First-principles data

1. Fe(C2H2N9)2·4H2O in P21/c, no. 14: r2SCAN+rVV10 E_f -0.22 eV/atom
2. In1 Mg2 N4 P1 in Pc, no. 7: r2SCAN magnetic moment per atom 0.00 μB/atom
3. C2 Er1 W1 in Pnma, no. 62: r2SCAN E_f -0.44 eV/atom
4. Co12 Pt17 in I-43m, no. 217: r2SCAN shear modulus 58 GPa, Young's modulus 160 GPa
5. S2 Tb2 Te1 in Immm, no. 71: r2SCAN+rVV10 shear modulus 25 GPa, Young's modulus 64 GPa
6. Fe7Si4O16 in P1: r2SCAN+U bulk elastic modulus 122 GPa
7. wollastonite-1A (calcium metasilicate): r2SCAN calculated Eg^dir 5.73 eV
8. Fe5 Ir1 in Cmmm, no. 65, (112)-oriented surface: r2SCAN surface energy 2.71 J m⁻²
9. silver metagermanate (Ag2GeO3) in P212121, no. 19: DD-RSH-CAM with spin-orbit coupling calculated electronic band gap 2.09 eV; vs measured: Ag2GeO3 (phase not stated): band gap = 1.8 eV
10. Ag1 Ho1 Se2 in P212121, no. 19: r2SCAN+rVV10 bulk elastic modulus 61 GPa
11. In4 K3 Pt4 in I-43m, no. 217, (100)-oriented surface: r2SCAN electron work function 3.76 eV
12. Mn2 Si1 in Pnma, no. 62: r2SCAN mean atomic volume 12.4 Å³/atom
13. Al2 Co3 Sc1 in P-3m1, no. 164: r2SCAN mean atomic volume 12.6 Å³/atom
14. Ag1 O6 Sb1 Te1 in P-31c, no. 163: HSE06 calculated electronic band gap 1.90 eV
15. L21 Co2FeAl, (110)-oriented surface, slab: large: RPBE Ead of C using RPBE 1.48 eV, Ead of O using RPBE -0.45 eV, ΔE_C* − ΔE_O* (RPBE) 1.929 eV
16. SiBr3F in Pnma: HSE06 calculated Eg^dir 5.80 eV, calculated band gap including spin-orbit coupling 5.73 eV
17. Ag1 Cu7 Ge8 N8 O8 in Cm, no. 8: r2SCANh calculated electronic band gap 2.02 eV
18. Ni5 O8 in R-3m, no. 166, (01-12)-oriented surface: r2SCAN+U (remark: may be polar) surface energy 1.24 J m⁻²
19. L12 Fe3Ga, (111)-oriented surface: r2SCAN surface energy 1.99 J m⁻²
20. Ba1 F48 Mo8 Y7 in R-3, no. 148: r2SCAN (remark: the magnetic order is undecided) magnetic moment per atom 0.17 μB/atom
21. Ga4GeAs2Se in I-42m, (110) surface: r2SCAN+rVV10 surface energy 0.81 J m⁻²
22. In3 Se4 in C2/m, no. 12: r2SCAN+rVV10 magnetic moment per atom 0.00 μB/atom
23. Ca3 Ge4 Ni4 in Immm, no. 71, (114)-oriented surface, non-spin-polarized: r2SCAN surface energy 1.07 J m⁻²
24. Ba15 Cd1 O48 Ti4 Zr12 in Cm, no. 8, (11-1)-oriented surface: r2SCAN (remark: may be polar) surface energy 1.17 J m⁻²
25. Pd1 Sc1 Zn1 in Cmcm, no. 63: r2SCAN magnetic moment per atom 0.00 μB/atom
26. Ni4InSb in P-6m2, (11-20) surface, slab: large: RPBE RPBE adsorption energy of COOH -0.46 eV
27. Ag3 Ca3 Ga8 in Immm, no. 71: r2SCAN bulk elastic modulus 69 GPa
28. lead titanate (PbTiO3) in Pbam, no. 55, (001)-oriented surface, against: GaAs: r2SCAN (remark: from the mean of two faces 1.1 eV apart; the crystal distorts in a learned potential) ionization potential (semilocal DFT) 5.25 eV, electron affinity Eea calculated with a semilocal XC functional 3.36 eV; vs measured: PbTiO3 (P4mm): ionisation energy = 6.9 eV (valence band maximum relative to vacuum)
29. Be8 Cd7 Ge16 P32 Pb1 in I-4, no. 82: r2SCANh mean atomic volume 20.0 Å³/atom
30. N8 Zr7 in P-1, no. 2, (-212)-oriented surface: PBEsol electron work function 2.57 eV
31. O15 Sr5 Ta4 in P-3c1, no. 165: r2SCAN ρ 7.27 g/cm3, ΔE vs. competing phases -15 meV atom⁻¹, cohesive energy of the solid 6.80 eV/atom
32. Cu23 Ge1 Lu24 O72 in P-1, no. 2: r2SCAN+U (remark: the magnetic order is undecided) maximum local magnetic moment 0.30 Bohr magnetons, magnetization 0.01 T